Simulation summary

* MgO4Zn3 (space group No. 31): r2SCAN compliances at 0 K (S11) 8.15 1/TPa, compliances at 0 K (S22) 8.16 1/TPa, compliances at 0 K (S33) 7.44 1/TPa, compliances at 0 K (S12) -3.49 1/TPa, compliances at 0 K (S13) -2.40 1/TPa, compliances at 0 K (S23) -2.40 1/TPa
* GeS2 (space group P42/nmc), electrons: HSE06+SOC highest power factor over relaxation time (300 K) 20 ×10¹⁰ W/(m K² s), highest power factor over relaxation time (600 K) 58 ×10¹⁰ W/(m K² s), highest power factor over relaxation time (900 K) 99 ×10¹⁰ W/(m K² s)